First-principles data

r²SCAN run on Be6Zr4Sc2Si3B3 in P-62m, No. 189 finished: bulk elastic modulus = 143 GPa
r²SCAN+rVV10 run on BiScSe3 in P21/m finished: ρ = 6.08 g cm⁻³, energy above the convex hull of competing phases = 38 meV per atom, energy of cohesion = 4.14 eV per atom
r²SCAN run on Ca4N2ClF in R-3m, No. 166 finished: formation energy per atom = -2.04 eV per atom
r²SCAN+U run on VCuLi2O4 in I-42m, No. 121 finished: theoretical E_g^dir = 1.24 eV
r²SCAN+rVV10 run on bismuth ferrite in P63cm, No. 185, (11-20) face finished: surface energy per unit area = 0.60 J m-2
r²SCAN run on Ga2Ni2Cr in P2/m, No. 10 finished: ρ = 7.51 g cm⁻³, energy above the convex hull of competing phases = 30 meV per atom, energy of cohesion = 3.99 eV per atom, D(E_F) = 0.35 per eV per atom
r²SCAN+U run on Cu2Rb3O5 in Cmcm, No. 63, (041) face finished: surface energy per unit area = 0.22 J m-2
r²SCAN+rVV10 run on NaHg4SbTe3 in R3 finished: atomic volume = 31.9 Å^3/atom
r²SCAN run on Sr3NiSi5 in P-62m finished: atomic volume = 22.2 Å^3/atom
r²SCAN+rVV10 run on GeNb2O7 in C2/c, No. 15 finished: formation energy per atom = -2.58 eV per atom
r²SCAN+rVV10 run on AuCoCuSe3 in Pca21, No. 29 (remark: the magnetic order is undecided) finished: net magnetic moment μ = 0.12 μB per atom
r²SCAN run on In7Si2 in P4/mmm, No. 123 finished: ρ = 6.53 g cm⁻³, energy of cohesion = 2.77 eV per atom, D(E_F) = 0.41 per eV per atom
r²SCAN run on ZrCuLaN2 in P3m1, No. 156 finished: ρ = 5.88 g cm⁻³, energy above the convex hull of competing phases = 414 meV per atom, energy of cohesion = 5.61 eV per atom
r²SCAN+rVV10 run on CmPS3 in P212121, No. 19 finished: atomic volume = 20.8 Å^3/atom
r²SCAN+U run on Ni2Rh2O5 in P1 finished: maximum local moment m_max = 1.66 μB, saturation magnetic polarisation J_s = 0.00 T, energetic preference for ferromagnetism over the lowest-lying alternative ordering = -81 meV per magnetic atom
r²SCAN+rVV10 run on Ga2RuO7 in C2/m, No. 12 finished: atomic volume = 10.7 Å^3/atom
r²SCAN+rVV10 run on AlSe in P63/mmc, no spin finished: ρ = 3.51 g cm⁻³, energy of cohesion = 4.04 eV per atom
r²SCAN+rVV10 run on VOSe in P21/m, No. 11 (remark: the magnetic order is undecided) finished: net magnetic moment μ = 0.33 μB per atom
r²SCAN+rVV10 run on beta-LiAsSe2, (010) face finished: surface energy per unit area = 0.33 J m-2
r²SCAN+U run on Mn2O5P in C2/c, No. 15 finished: maximum local moment m_max = 4.22 μB, saturation magnetic polarisation J_s = 0.00 T, energetic preference for ferromagnetism over the lowest-lying alternative ordering = -32 meV per magnetic atom
r²SCAN+rVV10 run on MgScSbO5 in P2/c, no spin finished: formation energy per atom = -2.70 eV per atom
r²SCAN run on Zn4Pt3Rh in P4/mmm, No. 123 (remark: the crystal is unstable) finished: decomposition energy for Zn(s) release = 0.94 eV per Zn atom
r²SCAN+rVV10 run on InRbO2 in I-42d, No. 122 finished: relative energy of the α-NaFeO2-type phase = -84 meV per atom
r²SCAN run on BaNb2Co2As4 in Pmna, no spin finished: theoretical band-gap energy = 0.00 eV
r²SCAN run on VSi2P4 in R3m, No. 160 finished: bulk elastic modulus = 39 GPa
PBEsol+DMFT at 600 K with a fixed double counting run on SnCr5 in P-3m1, No. 164, double counting: fixed, bands: pbesol, kelvin: 600 finished: DMFT magnetic-ion character of the band-edge states (lesser of the two edge values, 0 if there is no gap or a broad band defines it) = 0.00 %
r²SCAN run on CoY in P63/mmc, No. 194, (0001) face finished: surface energy per unit area = 1.42 J m-2
r²SCAN+U+rVV10 run on SnHfCo2O6 in I4122, No. 98 finished: atomic volume = 11.7 Å^3/atom
r²SCAN+rVV10 run on Pb5O4 in C2/m, No. 12 finished: atomic volume = 21.1 Å^3/atom
r²SCAN+U run on MnFe3O10P2 in P-1, No. 2 finished: ρ = 4.23 g cm⁻³, energy above the convex hull of competing phases = 17 meV per atom
r²SCAN run on Co2CrVSi2 in Pmc21, No. 26 finished: theoretical band-gap energy = 0.14 eV
HSE06 run on InMoB2O6 in C2/c, No. 15 finished: HSE06-calculated average altermagnetic (AM) splitting of opposite-spin bands = 0.017 eV